| compound | symmetry | case | functional | remark | result |
|---|---|---|---|---|---|
| α-tungsten(VI) chloride | - | +2.25% [1-100]/[11-20] shear strain | r2SCAN+D3(BJ) | doubtful | hole conductivity effective mass (directional harmonic mean) 2.967 m_e |
| triclinic Mg4TiSnO8 | P-1 | - | r2SCAN meta-GGA | doubtful | hole conductivity effective mass (directional harmonic mean) 2.206 m_e |
| rosiaite (lead metaantimonate) | - | +0.75% [1-100] uniaxial strain | DFT-LDA | - | hole conductivity effective mass (directional harmonic mean) 0.723 m_e; ΔE vs. the undeformed cell 0.359 meV/atom; applied uniaxial stress (σ > 0 for tension) 1.074 GPa |
| monoclinic PtSi2O4 | P2_1/c | uniaxial strain ∥ [100]: -3%, transverse dimensions constant | rev-vdW-DF2 | doubtful | hole conductivity effective mass (directional harmonic mean) 0.685 m_e |
| monoclinic ScHOSe | P2_1/m | at the lattice parameters of LuHOSe | MS2 | - | hole conductivity effective mass (directional harmonic mean) 0.715 m_e |
| In3Ga4P6As | R3m | +1% biaxial strain in the (0001) plane | DFT (PBEsol) | - | hole conductivity effective mass (directional harmonic mean) 0.152 m_e; ΔE vs. the undeformed cell 2.045 meV/atom; average of the two in-plane principal stresses (tension taken as positive) 1.506 GPa |
| monoclinic lanthanum monosilicate | C2/c | +3% biaxial strain parallel to (001) | AM05 | - | hole conductivity effective mass (directional harmonic mean) 2.557 m_e |
| rhombohedral common salt | R3m | +3% biaxial strain parallel to (11-20) | PBEsol+D3 | doubtful | hole conductivity effective mass (directional harmonic mean) 2.634 m_e |